DFT results

Q: What does LAK on r2SCAN geometries give for a metal with a share of the trapped electrons at interstitial H (charge -1; with two electrons trapped on metals) in In-Ga-Zn oxide (amorphous, 1:2:1 metal atomic ratio) (remark: such values missed their lab check; a learned potential made the glass; some sites may ionize in a larger cell; some sites include a lasting rearrangement of the glass; most sites are probably less stable than at charge +1)?
A: The ⁶⁷Zn nuclear quadrupole coupling constant C_Q (mean absolute value, 4 sites with Zn in that position) is 23.3 MHz, the smallest magnitude of C_Q = e²qQ/h for ⁶⁷Zn among 4 sites where the species is Zn is 14.3 MHz, the largest absolute ⁶⁷Zn quadrupole coupling constant C_Q among 4 sites occupied by Zn is 28.3 MHz and the 1σ scatter of absolute ⁶⁷Zn C_Q values over 4 sites occupied by Zn is 6.3 MHz.

Q: What does LAK on r2SCAN geometries give for the nearest metal to an H on metal at an O vacancy holding one H (charge -1; with two electrons trapped on metals) in low-density amorphous structure of InGaZnO4 at 5.53 grams per cubic centimetre (remark: such values missed their lab check; a learned potential made the glass; some sites may ionize in a larger cell; most sites include a lasting rearrangement of the glass; most sites are probably less stable than at charge +1)?
A: The ⁶⁷Zn nuclear quadrupole coupling constant C_Q (mean absolute value, 5 sites with Zn in that position) is 22.7 MHz, the smallest magnitude of C_Q = e²qQ/h for ⁶⁷Zn among 5 sites where the species is Zn is 14.0 MHz, the largest absolute ⁶⁷Zn quadrupole coupling constant C_Q among 5 sites occupied by Zn is 37.9 MHz and the 1σ scatter of absolute ⁶⁷Zn C_Q values over 5 sites occupied by Zn is 9.6 MHz.

Q: What does LAK on r2SCAN geometries give for a metal with a share of the trapped electrons at an O vacancy (charge 0) in In-Ga-Zn oxide (amorphous, 5:1:3 metal atomic ratio) (remark: such values missed their lab check; a learned potential made the glass; some sites may ionize in a larger cell)?
A: The ⁶⁷Zn nuclear quadrupole coupling constant C_Q (mean absolute value, 5 sites with Zn in that position) is 24.2 MHz, the smallest magnitude of C_Q = e²qQ/h for ⁶⁷Zn among 5 sites where the species is Zn is 10.4 MHz, the largest absolute ⁶⁷Zn quadrupole coupling constant C_Q among 5 sites occupied by Zn is 31.4 MHz and the 1σ scatter of absolute ⁶⁷Zn C_Q values over 5 sites occupied by Zn is 8.8 MHz.

Q: What does HSE06 on r2SCAN geometries give for a metal with a share of the trapped electrons at an O vacancy (charge 0) in In-Ga-Zn oxide (amorphous, 1:1:2 metal atomic ratio) (remark: such values missed their lab check; a learned potential made the glass; some sites may ionize in a larger cell; most sites include a lasting rearrangement of the glass)?
A: The ⁶⁷Zn nuclear quadrupole coupling constant C_Q (mean absolute value, 5 sites with Zn in that position) is 22.5 MHz, the smallest magnitude of C_Q = e²qQ/h for ⁶⁷Zn among 5 sites where the species is Zn is 9.0 MHz, the largest absolute ⁶⁷Zn quadrupole coupling constant C_Q among 5 sites occupied by Zn is 40.0 MHz and the 1σ scatter of absolute ⁶⁷Zn C_Q values over 5 sites occupied by Zn is 15.2 MHz.

Q: What does HSE06 on r2SCAN geometries give for the nearest metal to an H on metal at interstitial H (charge -1) in In-Ga-Zn oxide (amorphous, 1:1:4 metal atomic ratio) (remark: such values missed their lab check; a learned potential made the glass; some sites include a lasting rearrangement of the glass; most sites probably have a lower form)?
A: The ⁶⁷Zn nuclear quadrupole coupling constant C_Q (mean absolute value, 10 sites with Zn in that position) is 21.4 MHz, the smallest magnitude of C_Q = e²qQ/h for ⁶⁷Zn among 10 sites where the species is Zn is 9.5 MHz, the largest absolute ⁶⁷Zn quadrupole coupling constant C_Q among 10 sites occupied by Zn is 36.7 MHz, the 1σ scatter of absolute ⁶⁷Zn C_Q values over 10 sites occupied by Zn is 8.7 MHz, the ⁷¹Ga nuclear quadrupole coupling constant C_Q (mean absolute value, 4 sites with Ga in that position) is 24.4 MHz and the smallest magnitude of the ⁷¹Ga quadrupole coupling constant C_Q over 4 sites where the metal is Ga is 20.9 MHz.

Q: What does LAK on r2SCAN geometries give for the nearest metal to an H on metal at interstitial H (charge -1) in amorphous In-Zn oxide (In:Zn = 1:1) (remark: such values missed their lab check; a learned potential made the glass; some sites may ionize in a larger cell; some sites include a lasting rearrangement of the glass; most sites probably have a lower form)?
A: The ⁶⁷Zn nuclear quadrupole coupling constant C_Q (mean absolute value, 10 sites with Zn in that position) is 19.1 MHz, the smallest magnitude of C_Q = e²qQ/h for ⁶⁷Zn among 10 sites where the species is Zn is 8.8 MHz, the largest absolute ⁶⁷Zn quadrupole coupling constant C_Q among 10 sites occupied by Zn is 35.4 MHz, the 1σ scatter of absolute ⁶⁷Zn C_Q values over 10 sites occupied by Zn is 7.0 MHz, the size of the quadrupole coupling C_Q of ⁶⁷Zn (mean over the 7 sites where it's bonded to 3 O and 1 H) is 19.8 MHz and the size of the quadrupole coupling C_Q of ⁶⁷Zn (mean over the 3 sites where it's bonded to 4 O and 1 H) is 17.4 MHz.

Q: What does r2SCAN meta-GGA give for a metal with a share of the trapped electrons at an O vacancy (charge 0) in In-Ga-Zn oxide (amorphous, 1:3:2 metal atomic ratio) (remark: such values missed their lab check; a learned potential made the glass)?
A: The ⁶⁷Zn nuclear quadrupole coupling constant C_Q (mean absolute value, 4 sites with Zn in that position) is 23.5 MHz, the smallest magnitude of C_Q = e²qQ/h for ⁶⁷Zn among 4 sites where the species is Zn is 12.8 MHz, the largest absolute ⁶⁷Zn quadrupole coupling constant C_Q among 4 sites occupied by Zn is 36.5 MHz, the 1σ scatter of absolute ⁶⁷Zn C_Q values over 4 sites occupied by Zn is 10.0 MHz, the ⁷¹Ga nuclear quadrupole coupling constant C_Q (mean absolute value, 23 sites with Ga in that position) is 18.5 MHz and the smallest magnitude of the ⁷¹Ga quadrupole coupling constant C_Q over 23 sites where the metal is Ga is 5.4 MHz.

Task: estimate the LAK on r2SCAN geometries result for the metal atom (of those within 4 Å) whose 1s level changes most at an O vacancy (charge +2) in amorphous In-Ga-Zn oxide (In:Ga:Zn = 2:1:2) (remark: such values missed their lab check; a learned potential made the glass; some sites include a lasting rearrangement of the glass).
Answer: ⁶⁷Zn nuclear quadrupole coupling constant C_Q (mean absolute value, 5 sites with Zn in that position) 20.9 MHz, smallest magnitude of C_Q = e²qQ/h for ⁶⁷Zn among 5 sites where the species is Zn 17.9 MHz, largest absolute ⁶⁷Zn quadrupole coupling constant C_Q among 5 sites occupied by Zn 26.6 MHz and 1σ scatter of absolute ⁶⁷Zn C_Q values over 5 sites occupied by Zn 3.4 MHz